Computed values

At the optB88-vdW//rev-vdW-DF2 level, atomic boron adsorbed as a layer on Mo(110) (supercell area of 1.12 nm²) (remark: lies above a mixture of thinner and denser layers in rev-vdW-DF2) shows an adsorbate formation energy averaged over the layer, 2.7 nm⁻², with chemical potentials set by BH3(g) and H2(g) of -1.17 eV, an adsorbate formation energy averaged over the layer, 8.0 nm⁻², with chemical potentials set by BH3(g) and H2(g) of -1.26 eV, an adsorbate formation energy averaged over the layer, 14.3 nm⁻², with chemical potentials set by BH3(g) and H2(g) of -1.24 eV and an adsorbate formation energy averaged over the layer, 16.9 nm⁻², with chemical potentials set by BH3(g) and H2(g) of -1.21 eV.
According to optB88-vdW//rev-vdW-DF2, atomic aluminum adsorbed as a layer on Ir(100) (supercell area of 1.19 nm²) (remark: not checked against measurements) has a mean formation energy per adsorbate under Al-rich conditions (μ_Al of the bulk solid) at 0.8 nm⁻² of -2.16 eV, a mean formation energy per adsorbate under Al-rich conditions (μ_Al of the bulk solid) at 3.4 nm⁻² of -2.07 eV, a mean formation energy per adsorbate under Al-rich conditions (μ_Al of the bulk solid) at 5.0 nm⁻² of -2.06 eV, a mean formation energy per adsorbate under Al-rich conditions (μ_Al of the bulk solid) at 6.7 nm⁻² of -2.05 eV, a mean formation energy per adsorbate under Al-rich conditions (μ_Al of the bulk solid) at 8.4 nm⁻² of -1.84 eV and a mean formation energy per adsorbate under Al-rich conditions (μ_Al of the bulk solid) at 10.1 nm⁻² of -1.68 eV.
According to rev-vdW-DF2, CH3C-covered Rh(211) (supercell area of 1.07 nm²) (remark: the surface itself rearranges; a forced packing, past saturation) has an adsorbate formation energy averaged over the layer, 13.1 nm⁻², with chemical potentials set by CH4(g) and H2(g) of 2.61 eV.
According to optB88-vdW//rev-vdW-DF2, adsorbed CH3C on the Ru/Si-terminated (110) surface of CsCl-type RuSi (supercell area of 0.97 nm²) (remark: not checked against measurements) has an adsorbate formation energy averaged over the layer, 9.3 nm⁻², with chemical potentials set by CH4(g) and H2(g) of 2.27 eV and an adsorbate formation energy averaged over the layer, 10.3 nm⁻², with chemical potentials set by CH4(g) and H2(g) of 2.46 eV.
According to r2SCAN+rVV10//rev-vdW-DF2, layer of I adatoms on the (111) surface of NiSi with mixed Ni-Si termination (supercell area of 1.16 nm²) (remark: not checked against measurements) has an E_form per adsorbate (mean, 0.9 nm⁻², I2(g) reference) of -1.87 eV, an E_form per adsorbate (mean, 1.7 nm⁻², I2(g) reference) of -1.88 eV, an E_form per adsorbate (mean, 2.6 nm⁻², I2(g) reference) of -1.88 eV, an E_form per adsorbate (mean, 3.5 nm⁻², I2(g) reference) of -1.73 eV, an E_form per adsorbate (mean, 4.3 nm⁻², I2(g) reference) of -1.65 eV and an E_form per adsorbate (mean, 5.2 nm⁻², I2(g) reference) of -1.58 eV.
According to RPBE//rev-vdW-DF2, F-covered C54-TiSi2(111) surface with Si termination (atomic F adlayer) (supercell area of 1.36 nm²) (remark: not checked against measurements) has an E_form per adsorbate (mean, 0.7 nm⁻², F2(g) reference) of -3.69 eV.
According to RPBE//rev-vdW-DF2, P-covered CoSi2(111) surface with Si termination (atomic P adlayer) (supercell area of 1.12 nm²) (remark: not checked against measurements) has an adsorbate formation energy averaged over the layer, 0.9 nm⁻², with chemical potentials set by PH3(g) and H2(g) of -0.35 eV, an adsorbate formation energy averaged over the layer, 2.7 nm⁻², with chemical potentials set by PH3(g) and H2(g) of -0.48 eV, an adsorbate formation energy averaged over the layer, 5.4 nm⁻², with chemical potentials set by PH3(g) and H2(g) of -0.47 eV, an adsorbate formation energy averaged over the layer, 8.1 nm⁻², with chemical potentials set by PH3(g) and H2(g) of -0.40 eV, an adsorbate formation energy averaged over the layer, 10.8 nm⁻², with chemical potentials set by PH3(g) and H2(g) of -0.27 eV and an adsorbate formation energy averaged over the layer, 13.5 nm⁻², with chemical potentials set by PH3(g) and H2(g) of -0.17 eV.
According to rev-vdW-DF2, the CH3C overlayer on tetragonal MoSi2(110) (mixed Mo/Si termination) (supercell area of 1.25 nm²) (remark: not checked against measurements; the surface itself rearranges; at best metastable in rev-vdW-DF2; a forced packing, past saturation) has an adsorbate formation energy averaged over the layer, 11.2 nm⁻², with chemical potentials set by CH4(g) and H2(g) of 2.70 eV.
At the rev-vdW-DF2 level, pentane-2,4-dionate on the Ru(0001) surface (1.59 nm² cell, acac: acetylacetonate) (remark: not checked against measurements; a forced packing, past saturation) shows an average formation energy ΔE_form per adsorbed species at 5.0 adsorbates/nm², with gaseous CH4, H2O and H2 as references of 4.99 eV.
According to r2SCAN+rVV10//rev-vdW-DF2, O-adatom-covered ε-TaN(10-11) (N-terminated) (supercell area of 1.12 nm²) (remark: not checked against measurements; the surface itself rearranges) has an E_form per adsorbate (mean, 7.1 nm⁻², O2(g) reference) of -4.24 eV and an E_form per adsorbate (mean, 10.7 nm⁻², O2(g) reference) of -3.78 eV.
According to rev-vdW-DF2, adsorbed OH on Si-terminated IrSi(011), with lattice axes ordered b < a < c (supercell area of 1.57 nm²) (remark: not checked against measurements; may be far too high, as forms that rebuild the surface were set aside) has an adsorbate formation energy averaged over the layer, 6.4 nm⁻², with chemical potentials set by H2O(g) and H2(g) of -1.08 eV.
According to RPBE//rev-vdW-DF2, layer of Rh adatoms on the (110) surface of RhAl with mixed Al-Rh termination (supercell area of 1.01 nm²) (remark: not checked against measurements; lies above a mixture of thinner and denser layers in rev-vdW-DF2) has a mean formation energy per adsorbate under Rh-rich conditions (μ_Rh of the bulk solid) at 4.0 nm⁻² of 0.61 eV, a mean formation energy per adsorbate under Rh-rich conditions (μ_Rh of the bulk solid) at 5.9 nm⁻² of 0.60 eV, a mean formation energy per adsorbate under Rh-rich conditions (μ_Rh of the bulk solid) at 7.9 nm⁻² of 0.48 eV, a mean formation energy per adsorbate under Rh-rich conditions (μ_Rh of the bulk solid) at 9.9 nm⁻² of 0.39 eV, a mean formation energy per adsorbate under Rh-rich conditions (μ_Rh of the bulk solid) at 11.9 nm⁻² of 0.31 eV and a mean formation energy per adsorbate under Rh-rich conditions (μ_Rh of the bulk solid) at 13.8 nm⁻² of 0.23 eV.
At the RPBE//rev-vdW-DF2 level, an adlayer of acac on Al/Co-terminated CoAl(110) (0.91 nm² cell, acac: acetylacetonate) (remark: not checked against measurements; the program warned about an electronic state) shows an average formation energy ΔE_form per adsorbed species at 2.2 adsorbates/nm², with gaseous CH4, H2O and H2 as references of 6.19 eV.
At the RPBE//rev-vdW-DF2 level, CHC/δ-Ni2Si(100), Ni-terminated surface (lattice constants c > a > b) (supercell area of 1.05 nm²) (remark: not checked against measurements; the surface itself rearranges; at best metastable in rev-vdW-DF2) shows an adsorbate formation energy averaged over the layer, 11.5 nm⁻², with chemical potentials set by CH4(g) and H2(g) of 4.87 eV.
According to optB88-vdW//rev-vdW-DF2, CN-covered Si-terminated ZrSi2(021) (c < a < b setting) (supercell area of 0.92 nm²) (remark: not checked against measurements; the surface itself rearranges; at best metastable in rev-vdW-DF2; lies above a mixture of thinner and denser layers in rev-vdW-DF2; may be far too high, as forms that rebuild the surface were set aside) has an average formation energy ΔE_form per adsorbed species at 10.9 adsorbates/nm², with gaseous CH4, NH3 and H2 as references of 2.37 eV and an average formation energy ΔE_form per adsorbed species at 14.2 adsorbates/nm², with gaseous CH4, NH3 and H2 as references of 2.27 eV.
According to r2SCAN+rVV10//rev-vdW-DF2, an adlayer of atomic N on Al-terminated Al3Ti(110) (1.4 nm² cell) (remark: not checked against measurements; the surface itself rearranges; may be far too high, as forms that rebuild the surface were set aside) has an E_form per adsorbate (mean, 12.9 nm⁻², N2(g) reference) of -1.72 eV and an E_form per adsorbate (mean, 15.0 nm⁻², N2(g) reference) of -1.66 eV.